1. LiCaUN₃ (P2₁/m): r2SCAN shifted to the HSE06 gap calculated offset of the absorption onset above the band gap 0.13 eV, absorption threshold for vertical transitions at α = 10 μm⁻¹ 3.13 eV, absorption coefficient at 589 nm from direct transitions 0.00 per μm, maximum theoretical PV efficiency for a 0.5-micrometer-thick absorber (direct absorption only) 6.8 %
2. Tl3CeAc2Se6 (C2/m): r2SCAN+rVV10 shifted to the HSE06 gap calculated offset of the absorption onset above the band gap 1.46 eV, absorption threshold for vertical transitions at α = 10 μm⁻¹ 4.44 eV, absorption coefficient at 589 nm from direct transitions 0.00 per μm, maximum theoretical PV efficiency for a 0.5-micrometer-thick absorber (direct absorption only) 2.8 %
3. Hg₃PuS₂Cl₆ (C2/m): r2SCAN+rVV10 shifted to the HSE06 gap calculated offset of the absorption onset above the band gap 0.38 eV, absorption threshold for vertical transitions at α = 10 μm⁻¹ 3.75 eV, absorption coefficient at 589 nm from direct transitions 0.00 per μm, maximum theoretical PV efficiency for a 0.5-micrometer-thick absorber (direct absorption only) 12.7 %
4. Na2Cr2SnSe6 (C2/m): r2SCAN shifted to the HSE06 gap calculated offset of the absorption onset above the band gap 0.35 eV, absorption threshold for vertical transitions at α = 10 μm⁻¹ 2.18 eV, absorption coefficient at 589 nm from direct transitions 2.1 per μm, maximum theoretical PV efficiency for a 0.5-micrometer-thick absorber (direct absorption only) 18.3 %
5. Ca₃Sb₂Te₂S₄ (R-3m): r2SCAN shifted to the HSE06 gap with spin–orbit coupling calculated offset of the absorption onset above the band gap 0.07 eV, absorption threshold for vertical transitions at α = 10 μm⁻¹ 1.99 eV, absorption coefficient at 589 nm from direct transitions 16 per μm, maximum theoretical PV efficiency for a 0.5-micrometer-thick absorber (direct absorption only) 30.6 %
6. BaLaCuTe₃ (Cmcm): r2SCAN+rVV10 shifted to the HSE06 gap calculated offset of the absorption onset above the band gap 0.55 eV, absorption threshold for vertical transitions at α = 10 μm⁻¹ 2.91 eV, absorption coefficient at 589 nm from direct transitions 2.5 per μm, maximum theoretical PV efficiency for a 0.5-micrometer-thick absorber (direct absorption only) 16.0 %
7. Pd₂AuF₆ (C2/m): r2SCAN+rVV10 shifted to the HSE06 gap calculated offset of the absorption onset above the band gap 0.07 eV, absorption threshold for vertical transitions at α = 10 μm⁻¹ 2.14 eV, absorption coefficient at 589 nm from direct transitions 5.3 per μm, maximum theoretical PV efficiency for a 0.5-micrometer-thick absorber (direct absorption only) 20.1 %
8. NaFeS₂ (C2/m): r2SCAN+rVV10 shifted to the HSE06 gap calculated offset of the absorption onset above the band gap 0.18 eV, absorption threshold for vertical transitions at α = 10 μm⁻¹ 2.94 eV, absorption coefficient at 589 nm from direct transitions 0.00 per μm, maximum theoretical PV efficiency for a 0.5-micrometer-thick absorber (direct absorption only) 8.6 %
9. Na₄Sc₃CrTe₈ (R-3m): r2SCAN+rVV10 shifted to the HSE06 gap calculated offset of the absorption onset above the band gap 0.39 eV, absorption threshold for vertical transitions at α = 10 μm⁻¹ 1.97 eV, absorption coefficient at 589 nm from direct transitions 11 per μm, maximum theoretical PV efficiency for a 0.5-micrometer-thick absorber (direct absorption only) 18.5 %
10. LiPuBr5 (C2/c): r2SCAN+rVV10 shifted to the HSE06 gap calculated offset of the absorption onset above the band gap 0.07 eV, absorption threshold for vertical transitions at α = 10 μm⁻¹ 2.46 eV, absorption coefficient at 589 nm from direct transitions 3.6 per μm, maximum theoretical PV efficiency for a 0.5-micrometer-thick absorber (direct absorption only) 22.0 %
11. Li₂PbCeCl₈ (P-1): r2SCAN+rVV10 shifted to the HSE06 gap calculated offset of the absorption onset above the band gap 0.21 eV, absorption threshold for vertical transitions at α = 10 μm⁻¹ 2.51 eV, absorption coefficient at 589 nm from direct transitions 0.00 per μm, maximum theoretical PV efficiency for a 0.5-micrometer-thick absorber (direct absorption only) 13.2 %
12. ThTeS (Pnma): r2SCAN+rVV10 shifted to the HSE06 gap calculated offset of the absorption onset above the band gap 1.05 eV, absorption threshold for vertical transitions at α = 10 μm⁻¹ 2.41 eV, absorption coefficient at 589 nm from direct transitions 5.7 per μm, maximum theoretical PV efficiency for a 0.5-micrometer-thick absorber (direct absorption only) 12.7 %